DFT results

Within HSE06 hybrid DFT, Ta4Nb2Mo (Cmmm) is found to have a bulk modulus B of 205 GPa.